{"formula": "Ru(CH3NC(CH3)NCH2)(Me-amd) adsorbed on Ru(0001)", "case": "Me-amd: N,N'-dimethylacetamidinate", "xc": "rev-vdW-DF2", "shortest bond from adsorbate Ru to surface Ru [Å]": 2.50, "shortest C-Ru distance (adsorbate C, surface Ru) [Å]": 2.17, "shortest N-Ru distance (adsorbate N, surface Ru) [Å]": 2.09, "largest Ru-N bond length inside the adsorbate [Å]": 2.14, "largest C-N bond length inside the adsorbate [Å]": 1.48, "C-C bond length of the adsorbed species [Å]": 1.51}